DFT results

Crystal	Space group	Method	Remark	Excess enthalpy over a mechanical mixture of C2/m IrCuO3 and C2/m IrCuS3 [meV/atom]
Ir2Cu2S5O	P1	DFT-LDA	doubtful: it includes the strain energy of another functional's geometry	56.82